Task: estimate the r²SCANh result for SrO2 (Immm, #71).
Answer: mass density 4.38 g/cm³ and signed distance to the hull of all other phases (positive above) 20 meV atom⁻¹
In experiments on SrO2 (I4/mmm), the density is 4.78 g/cm³.